Computed values

## scandium trialuminide (Al3Sc) (space group Pm-3m), Cl at a vacancy trap on the Sc sublattice, Cl next to 12 Al, including the vacancy's formation, Cl taken from Cl2 gas, removed Sc referred to the pure element
r²SCAN+rVV10 on rescaled r²SCAN geometries results
remark: not checked against measurements
E_sol (no ZPE): 3.14 eV
ZPE-corrected solution energy (ZPE from r2SCAN): 3.15 eV